Compound & Symmetry & Case & Method & avg. NN distance rNN [Å] & Film thickness t from the outermost nuclear positions [Å] & Minimum distance between any two atoms [Å] \\
\hline
(11-20) Nb4C2SiGe surface & P-6m2 & 6.4 Å thick film & r²SCAN & 2.237 & 5.027 & 2.063 \\